Computed values

| formula | symmetry | system | theory | remark | result |
|---|---|---|---|---|---|
| Cu1 Sb1 Se1 | Pnma, No. 62 | - | PET-OMAD-S (machine-learned potential) | - | bulk modulus B_0 56 GPa |
| Ga2 In3 P2 Sb3 | R3m, No. 160 | -1% uniaxial strain along [0001] | optB88-vdW | - | calculated VBM–CBM gap 0.00 eV |
| ordered ScTe0.5S0.5 | R3m, No. 160 | - | DFT-r2SCAN | - | unit-cell edge length a 3.808 Å; unit-cell parameter c 20.17 Å; crystal density 4.907 g/cm^3; average nearest-neighbor distance 2.675 Å |
| Cu1 Sc1 Si1 | P63/mmc, No. 194 | - | DFT-PBEsol | without LO-TO splitting | highest-frequency Γ mode without LO–TO splitting 365 cm^-1 |